| crystal | symmetry | method | density [g/cm³] | energy above competing phases [meV/atom] | cohesive energy [eV/atom] | states at Fermi level [per eV per atom] |
|---|---|---|---|---|---|---|
| ScGe<sub>3</sub>As<sub>5</sub> | No. 156 | r²SCAN+rVV10 | 5.22 | 41 | 3.88 | 0.10 |